Computed values

With DFT-PBEsol, we obtain for Al2B3As3P2 [No. 8] an enthalpy of mixing ΔH_mix from the Cm end members Al2B3P5 and Al2B3As5 of 21.65 meV atom⁻¹.